Simulation summary

We ran optB88-vdW//rev-vdW-DF2 on *HCOOH → *COOH + *H on PF₃*-precovered Ru(0001), 2.9 PF₃* nm⁻² (simulation cell of 1.02 nm² in the surface plane) (remark: not checked against measurements) and found that its reaction energy for separately adsorbed reactants and products is -0.52 eV.
When the band of the symmetric N-C stretch of CH3 bonded to N (one mode per cell) at the reacting site after the step O-H* + SiMe2(NMe2)2 → O-SiMe2(NMe2)* + HNMe2 on hydroxylated monoclinic HfO2(-111), with 2.3 terminal OH and 2.3 bridging OH per nm² (1.3 nm² cell) is calculated with rev-vdW-DF2 (remark: the product may have lower forms), the average bond length for the stretching mode is 1.491 Å.
We ran r2SCAN-D4/SMD//B3LYP-D4 with 12 explicit outer waters on [Ir(H₂O)₆]^3+ + C₃H₃N₂^- <=> [Ir(C₃H₄N₂)(OH)(H₂O)₄]^2+ + H₂O (aqueous) (ligand, in any protonation state: pyrazole) (remark: the same calculation in ωB97M-V/SMD missed its lab check; the method's mean absolute error on like measurements is 2.9 log units; a structure keeps a stray imaginary mode) and found that its lg K for complex formation at 25 °C is 21.4.
We ran HSE06 on interstitial O near the interface of HfO2/SiO2 on Si(110) (0.4 Å into the Si from interface 1, the upper (110) face of Si against SiO2, bonded to 2 Si at charge 0, bonded to 2 Si at charge -2) (remark: one site in one model; shallow levels aren't counted) and found that its single stable charge state over the full range of EF in the Si gap is 0.00 e.
We ran r2SCAN+rVV10 on the band of the bend of NH bonded to two Si (mixed with the wag of NH2 bonded to Si; torsion of NH2 bonded to Si; the lower in wavenumber of 2 such; one mode per cell) at the reacting site after the step Mo(CO)6 → Mo(CO)5* + CO on NH₂/NH-terminated β-Si₃N₄(0001) (6.0 NH₂ nm⁻², 6.0 NH nm⁻²) (lateral cell size 1.5 nm²) (remark: the product may have lower forms; less sure, as it couples to atoms that were held) and found that its assigned motion's contribution to the vibrational band is 42 %.
We ran HSE06 on the Nb_Mo+C_S complex, two substituents on neighbouring sites, in isolated free-standing monolayer 2H-MoS₂ (remark: a lower bound, as the guest's own compounds aren't counted; not checked against measurements) and found that its formation energy when neutral (Mo-rich, with Nb from bcc Nb and C from graphite) is 2.12 eV and its formation energy when neutral (S-rich, with Nb from bcc Nb and C from graphite) is 0.66 eV.
When the etch step CF3I(g) → CF3 (on 1 Al and 1 O) + I (on 2 Al) (CF3I breaking its C-I bond) on bare α-Al2O3(1-102) (1.22 nm² cell) is calculated with r2SCAN+rVV10, the scissile I–C bond length in the transition structure is 2.72 Å and the lower-bound value of the transition structure's imaginary frequency is 284 cm-1.
When O-adsorbed Pd(111) (θ = 5.1 O/nm², initially adsorbate-free surface) (lateral cell area of 0.79 nm²) is calculated with r2SCAN+rVV10 (remark: a rebuilt layer, which a real surface needn't reach; its electronic state is in doubt; r2SCAN+rVV10's magnetism here may be an artefact; this method missed its lab check on level shifts), the work function Φ is 5.84 eV and the ΔΦ relative to the unmodified surface is 0.58 eV.